Simulation summary

DD-r2SCAN gives Sc_Zr in monoclinic zirconia (total magnetic moment 1 μB for q = 0 and 0 μB for q = -1) (remark: the same atoms are lower as another defect; the host also self-traps holes; from an extrapolated curve; such barriers missed their lab check, and real ones can be far lower) a classical capture barrier from the configuration-coordinate curves (hole capture at charge -1) of 0.00 eV and a Marcus capture barrier (hole capture at charge -1) of 0.01 eV.

DFT-HSE06 predicts that Au_Ti in rutile titanium dioxide (P42/mnm, #136) (net spin moment of 1 μB for the 0 charge state and 0 μB for the -1, metastable (not ground-state) structure at 0 and -1) (remark: one charge is never the lowest (negative U); depends on the cell's size; the host also self-traps holes; a lower state was found; such barriers missed their lab check, and real ones can be far lower) has a classical capture barrier from the configuration-coordinate curves (hole capture at charge -1) of 0.17 eV and a Marcus capture barrier (hole capture at charge -1) of 0.17 eV.